Calculated properties

Task: estimate the HSE06 on r2SCAN geometries result for an O atom (bonded to 2 In and 1 Ga at 1.84 to 2.11 Å) in amorphous In-Ga oxide (In:Ga = 1:5) (defect-free, quenched sample 1) (remark: such values missed their lab check; a learned potential made the glass).
Answer: electric quadrupole coupling constant C_Q of the O-17 nucleus 5.97 MHz

Task: estimate the ωB97M-V/SMD//B3LYP-D4 result for Si–C acid hydrolysis by H$_3$O⁺(aq) in SiC or SiCO modeled as a Si(OH)$_3$-CH$_2$SiH$_3$ cluster (no further explicit waters, etchant at 1 mol/L, direct path with no adduct) (remark: this method missed its lab check; with so few waters the separated reactants lie too high, so the etchant seems too reactive).
Answer: gas-phase electronic component of the free-energy barrier at 25 °C 94.2 kJ mol⁻¹, solvation part of ΔG$_{act}$ (continuum model, T = 25 °C) 36.9 kJ mol⁻¹, zero-point vibrational energy (ZPVE) contribution to the Gibbs energy of activation at 25 °C -9.5 kJ mol⁻¹, thermal correction to ΔH‡ at 25 °C (ZPE not included) -1.2 kJ mol⁻¹ and −TΔS‡ at 25 °C 3.4 kJ mol⁻¹

Q: What does DFT (LDA) give for Cd-doped m-HfO$_2$ (P21/c), 9.38 cat% Cd, with 4.69% compensating O vacancies (0 GPa, Hf$_{29}$Cd$_3$O$_{61}$ quasirandom supercell, single configuration) (remark: not checked against measurements)?
A: The relative energy (polar Pca2_1 phase = 0) is -19.8 meV per formula unit.

Q: What does DFT (r2SCAN) give for F_O in amorphous In-Zn oxide (In:Zn = 5:1) (at an O site originally bonded to Zn at 2.04 Å, In at 2.27 Å, In at 2.32 Å, In at 2.43 Å, In at 2.53 Å, Fermi level at the conduction band minimum, against ½F2 and ½O2) (remark: a learned potential made the glass; not checked against measurements; one site in one model)?
A: The E$_f$ (q = +1) is -1.87 eV.

Q: What does transition-state theory on HSE06-D3(BJ)//r2SCAN+rVV10 give for RuO4 adsorbed on a full inhibitor layer of acetic acid (bound by AcOH + OH* → C2H3O2* + H2O; 0.7 per nm²) on SiOCH, modeled as methylated amorphous SiO$_2$ with 2.8 Si-CH$_3$ and 1.4 OH per nm² (1.45 nm² supercell) (remark: not checked against measurements; one patch of a glass that a learned potential made; the slab may have a lower form; with estimated vibrations)?
A: The molecular desorption activation energy from the local Arrhenius slope at 250 °C is 0.56 eV, the base-10 logarithm of the rate constant for desorption of the intact molecule in s⁻¹ at 150 °C is 8.7, the base-10 logarithm of the rate constant for desorption of the intact molecule in s⁻¹ at 250 °C is 10.0 and the base-10 logarithm of the rate constant for desorption of the intact molecule in s⁻¹ at 350 °C is 10.9.

Task: estimate the DFT (r2SCAN) result for a Zn atom (bonded to 5 O; 3.37 Å from the defect) at interstitial H (charge -1; as H on metal; nearest metals Zn at 1.7 Å, In at 2.1 Å, Zn at 2.3 Å, Ga at 2.6 Å and In at 3.2 Å) in amorphous In-Ga-Zn-O (In:Ga:Zn = 1:1:2) (remark: not checked against measurements; a learned potential made the glass; usually not the lowest form at this charge; without the cell's charged background, about 0.2 eV higher per unit of positive charge; with the core hole its sign may differ).
Answer: initial-state Zn 1s core-level binding energy shift relative to the Zn average in the defect-free film -0.34 eV and initial-state ΔBE(Zn 1s) vs. the same atom without the defect -0.06 eV

Q: What does DFT (r2SCAN) give for an interstitial F atom (F$_{i}$) in monoclinic Ga$_2$O$_3$ (at the energy minimum of the migration path) (remark: not checked against measurements)?
A: The ΔV$_{rel}$ (q = -1, E$_F$ = E$_V$) is 10.1 Å3 and the relaxation volume for q = -1, E$_F$ at the CBM is 2.9 Å3.

Task: estimate the binary-encounter-Bethe (BEB) theory on Hartree-Fock orbitals with an ωB97M-V threshold result for gaseous GaCl(OH) (name: chloro(hydroxo)gallium) (remark: not checked against measurements).
Answer: electron collisional ionisation rate coefficient in a Maxwellian plasma with kT_e = 2 eV 1.8e-16 m³/s, electron collisional ionisation rate coefficient in a Maxwellian plasma with kT_e = 3 eV 1.5e-15 m³/s, electron collisional ionisation rate coefficient in a Maxwellian plasma with kT_e = 5 eV 9.9e-15 m³/s and electron collisional ionisation rate coefficient in a Maxwellian plasma with kT_e = 10 eV 5.2e-14 m³/s